At the DFT (LDA) level, B$_3$N$_2$P [I$\bar{4}$m2] shows a calculated minimum vertical band gap of 1.597 eV.

According to HSE12s, InGa$_2$B$_2$Sb$_5$ [R3m] (remark: doubtful) has a calculated minimum vertical band gap of 0.286 eV.

According to HISS+SOC, PbCdSe$_2$ [R3m] has a calculated minimum vertical band gap of 1.596 eV and a harmonic mean of the directional hole effective masses of 0.558 m_e.

According to GLLB-SC, MgCN$_2$ [P6$_3$/mmc] ([1$\bar{1}$00], [11$\bar{2}$0] shear strain component = +0.75%) has a calculated minimum vertical band gap of 6.431 eV.